Calculated properties

compound; symmetry; system; functional; remark; result
EI fragmentation CrH + e⁻ → H⁺ + Cr + 2e⁻ in the gas phase; -; -; ωB97M-V//ωB97X-D3(BJ); not checked against measurements; thermochemical threshold energy at 0 K 15.71 eV
one gallium atom on an unsupported 1H-MoS2 monolayer with two neighbouring sulfur vacancies on the upper side; -; -; HSE06+rVV10 on r2SCAN+rVV10 geometries; the same calculation in r2SCAN+rVV10 missed its lab check; "binding energy (at its deepest site, against the free atom, positive if bound) 2.78 eV; energy relative to the free atom (at the transition state for passing through) 0.55 eV; energy relative to an adatom on the pristine sheet (at its deepest site) -1.27 eV; energy relative to an adatom on the pristine sheet (at the transition state for passing through) 2.06 eV"
decomposition C2H4* → CH2CH* + H* over MnP-structured RhSi (011), Si termination, axes b < a < c; -; -; optB88-vdW//rev-vdW-DF2; not checked against measurements; reaction energy (each species adsorbed separately) 0.33 eV
reaction H3PO4 + Si(OH)(OSiH3)3 → Si(OH)(OSiH3)2(OP(O)(OH)2) + SiH3(OH) in aqueous solution; -; undissociated solutes at 1 mol L⁻¹ in pure water, no explicit solvent molecules; DLPNO-CCSD(T)/CBS//B3LYP-D4 plus ωB97M-V/SMD solvation; checked against only a few measurements; Gibbs energy of reaction at 25 °C 9.9 kJ/mol
diffusion of the Ge interstitial or interstitialcy along the Σ5 (310)[001] symmetric tilt grain boundary in diamond-cubic Si; -; charge state 0; GGA-PBEsol; not checked against measurements; segregation energy from the same defect in bulk Si (negative if bound) -1.19 eV
amorphous MoO3 with 4.1 OH per nm² (a model of molybdenum's native oxide); -; reaction Ru(chd)(CO)3 → Ru(chd)(CO)2* + CO (Ru(chd)(CO)3 = tricarbonyl(1,3-cyclohexadiene)ruthenium), 1.46 nm² cell; HSE06-D3(BJ)//r2SCAN+rVV10; "r2SCAN+rVV10 missed its lab check on barriers; an electron probably moves on adsorption; from a constrained structure, not a true saddle; one patch of a glass that a learned potential made"; activation barrier (from the adsorbed state) 1.09 eV
monoclinic ZrO2; -; carbon interstitial, charge +1, spin 1/2, about C1 symmetry, nucleus: Zr with 7 O at 2.08 to 2.24 Å and 1 C at 2.39 Å, 2.39 Å from the atom with the most spin; r2SCAN on HSE06 geometries; this charge is never the stable one; "quadrupole coupling eQVzz/h of ⁹¹Zr 32.0 MHz; net spin on the atom (in its Voronoi cell) 0.111 electrons"
H at a subsurface interstitial site of the Al/Sc-terminated Al3Sc(111) surface; -; least tightly bound of 9 adsorbed H per cell (10.3 per nm²), incorporated at its most favorable site up to 2.15 Å into the slab, with the others kept on the surface; RPBE on rescaled rev-vdW-DF2 geometries; the same calculation in rev-vdW-DF2 missed its lab check on pure metals; energy relative to H on the surface 0.18 eV
bond scission in adsorbed SiH2I yielding SiHI* + H* on the Ni/Si termination of NiSi(010) (Miller indices for b < a < c); -; -; r2SCAN+rVV10//rev-vdW-DF2; "the same calculation in rev-vdW-DF2 missed its lab check; the barrier may be too low, as DFT didn't follow the whole path"; activation barrier from the adsorbed reactant 0.28 eV
amorphous oxide of In and Zn in the atomic ratio 5:1; -; "Zn atom (neighbours O at 1.93, 1.97, 2.00 and 2.13 Å; nearest metal Zn at 3.00 Å; 4.0 Å from the defect) at interstitial H (charge 0; as H on metal; nearest metals Zn at 1.7 Å, In at 2.1 Å, In at 3.0 Å, In at 3.1 Å and In at 3.2 Å)"; r²SCAN; "a learned potential made the glass; the structure isn't a minimum in HSE06; this form is never the stable one in HSE06"; "net s spin on the atom (in its PAW sphere) -0.002 electrons; net p spin on the atom (in its PAW sphere) 0.004 electrons; net d spin on the atom (in its PAW sphere) 0.018 electrons"
zinc-blende GaAs; F-43m; vacancy of As, charge +2, spin 1/2, about C3v symmetry, nucleus: Ga with 4 As at 2.45 to 2.49 Å, 3.84 Å from the atom with the most spin, mean of 6 alike; HSE; this charge is never the stable one; "net spin on the atom (in its Voronoi cell) 0.007 electrons; net s spin on the atom (in its PAW sphere) 0.002 electrons; net p spin on the atom (in its PAW sphere) 0.003 electrons; net d spin on the atom (in its PAW sphere) 0.001 electrons"
an interstitial O2 molecule in amorphous In-Ga-Zn oxide (In:Ga:Zn = 4:1:1); -; at a site beside a void where it rests at charge 0 as a triplet O2 molecule, with O bonded to no metal, and O bonded to In at 2.48 Å; DD-PBE0; "a learned potential made the glass; not checked against measurements, and a related check on crystals missed; one site in one model; includes a lasting rearrangement of the glass"; "transition level below conduction band (0/-2) 0.76 eV; transition level below conduction band (0/-1) 0.94 eV; transition level below conduction band (-1/-2) 0.58 eV"
model 3 of SiO2 on polar 4H-SiC surfaces; -; "O atom (bonded to 2 Si at 1.61 Å with an angle of 158°; 5.4 Å into the amorphous SiO2 from the interface at the Si face (0001) of 4H-SiC) in a stack"; PBEsol ΔSCF on HSE06 geometries; "atoms' shifts narrowly missed their lab check; one small model of the interface"; "core-level O 1s binding-energy shift (relative to the mean line inside the amorphous SiO2) 0.08 eV; initial-state part of the O 1s shift (relative to the mean line inside the amorphous SiO2) 0.00 eV; final-state (screening) part of the O 1s shift (relative to the mean line inside the amorphous SiO2) 0.08 eV"
a-In–Ga–Zn–O with cation ratio In:Ga:Zn = 4:2:3; -; "O atom (of a hydroxyl; neighbours In at 2.08 Å (which has 6 O), In at 2.20 Å (5 O); H at 0.971 Å; 0.97 Å from the defect) at interstitial H (charge +1; as a hydroxyl; nearest metals Ga at 2.4 Å, Zn at 2.5 Å, In at 2.5 Å, Zn at 2.7 Å and In at 2.7 Å), broadening of 1 eV, energy axis shifted so the ZnO peak matches experiment"; LAK with a full core hole on r2SCAN geometries; "not checked against measurements; a learned potential made the glass"; "peak cross-section of the O K-edge absorption (1st of 2 peaks) 1.19 Mb; peak cross-section of the O K-edge absorption (2nd of 2 peaks) 0.93 Mb"
I⁻ production by DEA to gas-phase SnH2I2 with SnH2I as the neutral fragment; -; -; r2SCAN-D4//ωB97X-D3(BJ); not checked against measurements; thermochemical threshold energy at 0 K -0.42 eV
Ir; No. 225; cleavage on the (211) plane; r²SCAN; "this method missed its lab check; leaves out plastic flow and lattice trapping"; "Griffith mode-I fracture toughness (lowest over the crack front's directions) 1.94 MPa m^0.5; Griffith mode-I fracture toughness (highest over the crack front's directions) 1.97 MPa m^0.5"
substrate-free HfO2 film 2 cation layers thick, cut parallel to the (110) plane of the tetragonal P42/nmc crystal; -; 2 adsorbed H2O per face per 26 Å² surface unit cell, indices based on a 3.6 × 3.6 × 5.2 Å unit cell; r2SCAN on r2SCAN+rVV10 geometries; "the same calculation in r2SCAN+rVV10 missed its lab check; the bare film was held to its symmetry"; energy change from the bare film (per H2O taken up, negative if favorable) -2.603 eV
bare Ru(0001); -; band of the symmetric C-H stretch of CH3 bonded to Si (one mode per cell) at the reacting site before the step Cl* + SiMe3* → SiMe3Cl (earlier: SiMe3Cl dissociates at its bond to Cl), 1.0 nm² cell; rev-vdW-DF2; not checked against measurements; infrared intensity (per cell, field normal to the surface) 10 km/mol
polar orthorhombic (Pca21) HfO2 with Y on 6.25% of the cation sites, Gd on 6.25% of the cation sites and compensating vacancies on 3.12% of the O sites; -; stress-free, one quasi-random Hf28Y2Gd2O62 cell; r2SCAN+rVV10; -; "mean Bader charge of Y 2.25 e; mean Bader charge of Hf 2.72 e; mean Bader charge of Gd 2.20 e; mean Bader charge of O -1.37 e"
non-crystalline InGaZnO4 formed by cooling at 270 kelvin per picosecond; -; "O atom (bonded to 1 In and 2 Ga; 3.91 Å from the defect) at interstitial H (charge -1; as H on metal; nearest metals Ga at 1.7 Å, In at 2.0 Å, In at 2.7 Å, Ga at 3.1 Å and Ga at 3.1 Å)"; LAK on r2SCAN geometries; "such values missed their lab check; a learned potential made the glass; usually not the lowest form at this charge"; quadrupole coupling C_Q of ¹⁷O 5.46 MHz
Si0.5Ge0.5(100)-(2×1), with one H on each dimer atom; -; etch step H2O2(g) → H2O (near the surface, with no covalent bond to it) + O (on the site's neighbour Si and a further Ge), with the surface's Si-Ge parted (the first reaction of H2O2 near the Si-Si back bond of (*Ge)(*GeH)(*Si)SiH), at a site with one Si that starts bonded to Si at 2.36, Si at 2.36, Si at 2.39 and Ge at 2.41 Å, 1.22 nm² cell; r2SCAN+rVV10; one random arrangement of the alloy; "zero-point correction to the activation barrier (from the adsorbed state) -0.08 eV; zero-point correction to the transition-state energy (relative to the separated reactants) -0.04 eV; zero-point correction to the adsorption energy before reaction 0.03 eV; zero-point correction to the reaction energy (from the separated reactants to the product) 0.04 eV"
GaAs (F-43m) with Cd on 6.25% of the Ga sites (1.4×10²¹ cm⁻³); -; periodic array of neutral dopants, at the undoped r2SCAN lattice, no spin-orbit coupling; LAK on r2SCAN geometries; not checked against measurements; "shift of the valence band edge on doping (aligned at the host's cores) 0.189 eV; spectral weight kept by the valence band edge 91 %; share of the valence band edge on Cd 4.7 %; shift of the conduction band edge on doping (aligned at the host's cores) 0.119 eV; spectral weight kept by the conduction band edge 93 %; share of the conduction band edge on Cd 0.9 %"
gas-phase dissociative ionization e⁻ + AsCl2(SMe) → AsCl2⁺ + SMe + 2 e⁻; -; -; r2SCAN-D4//ωB97X-D3(BJ); not checked against measurements; thermochemical threshold energy at 0 K 11.08 eV
oxygen vacancy in amorphous gallium–zinc oxide (Ga:Zn atomic ratio 1:1); -; -; r²SCAN; "a learned potential made the glass; probably too shallow; leaves out levels buried in the valence band"; standard deviation over sites of the filled Kohn-Sham defect level (charge 0) 0.28 eV
tetragonal P42/nmc phase of ZrO2 with Al (6.25% of cation sites) and Ce (3.12% of cation sites), charge-balanced by vacancies on 1.56% of the O sublattice; -; no applied stress, one SQS realization with cell contents Zr29Al2CeO63; r2SCAN+rVV10; "this method missed its lab check; the tetragonal cell is distorted, and is tetragonal only on average"; "mean static permittivity (at fixed strain) 36.4; lowest principal static permittivity (at fixed strain) 20.3; middle principal static permittivity (at fixed strain) 43.3; highest principal static permittivity (at fixed strain) 45.6"
atomic O adsorbed on GaN(0001), with NH2 on three in four of the top Ga atoms and NH3 on the rest; -; surface coverage 0.95 /nm²; r2SCAN+rVV10; "not checked against measurements; the slab has an unscreened polarization field"; "adsorption energy (negative if bound) -2.83 eV; adsorption energy (against half a free O2 molecule) 0.00 eV"
Si3N4/Si(001); -; "Si atom (bonded to 1 H at 1.61 Å and 3 Si at 2.33 to 2.36 Å; bonded to the added H; 7.7 Å into the Si from the interface) at interstitial H (charge +1; 8.3 Å into the Si from the interface) in a stack"; HSE; one small model of the interface; intrinsic-atomic-orbital (IAO) charge of Si (ground state) 0.21 e
aqueous-phase scission of the germanium–silicon bond in Ge(SiH3)(OH)2-SiH3 (a molecular model for SiGe) by NH3; -; 3 extra explicit H2O, [etchant] = 1 M, direct route, no adduct; ωB97M-V/SMD//B3LYP-D4; "this method missed its lab check; ωB97M-V's barriers for Ge and SiGe are far above those from measured etch rates"; "Gibbs energy barrier at 25 °C (largest rise from the reactants or any minimum reached first) 141.0 kJ/mol; log10 of the Eyring rate per bond in s⁻¹ (25 °C, 1 mol/L of etchant) -11.9; log10 of the second-order Eyring rate constant per bond in L mol⁻¹ s⁻¹ (25 °C, dilute limit) -11.9"
ZB InP; -; silicon diffusing interstitially, path: the lowest for long-range travel, charge +2; r²SCAN; "a rival form or path lies close; this method missed its lab check"; "migration volume (positive if pressure raises the barrier) 8.5 Å³; slope of the migration barrier with tensile biaxial strain in the (001) plane (minimum over orientations) -72 meV/%; slope of the migration barrier with tensile biaxial strain in the (001) plane (maximum over orientations) 6 meV/%; slope of the migration barrier with tensile strain under uniaxial stress along [110] (minimum over orientations) -72 meV/%; slope of the migration barrier with tensile strain under uniaxial stress along [110] (maximum over orientations) 70 meV/%"
gas-phase dissociative electron attachment e⁻ + SiHMeCl → SiHMe⁻ + Cl; -; -; CCSD(T)//ωB97X-D3(BJ); not checked against measurements; thermochemical threshold energy at 0 K 2.98 eV
clean (100) surface of TiN; -; Si atom (bonded to 4 F, and to N of the surface) of intact adsorbed SiF4, at a coverage of 0.86/nm²; r2SCAN ΔSCF on r2SCAN+rVV10 geometries; its lab check passed, but had no case like this; core-level Si 2p3/2 binding energy (from the Fermi level, calibrated to one measured line) 104.18 eV
clean Cu(111) vs. amorphous HfO2 with 6.7 OH/nm²; -; "initial uptake of trichloro(cyclopentadienyl)hafnium after the inhibitor (dimethylamino)trimethylsilane (100 Pa; a full layer wherever it stays), partial pressure of the precursor: 10 Pa"; transition-state theory on rev-vdW-DF2//r2SCAN+rVV10 (no better than guessing on published processes); "this method missed its lab check on sticking probabilities; first steps on ideal surfaces, not a film's selectivity; one patch of a glass that a learned potential made; the limits are for a further step that takes 1 s or no time; this approach missed its lab check on selectivity; uptake on HfO2 is rough"; "lower limit of log10 of the uptake rate on Cu(111) over that on HfO2 (150 °C) -0.5; lower limit of log10 of the uptake rate on Cu(111) over that on HfO2 (250 °C) -2.6; upper limit of log10 of the uptake rate on Cu(111) over that on HfO2 (150 °C) 9.1; upper limit of log10 of the uptake rate on Cu(111) over that on HfO2 (250 °C) 7.9"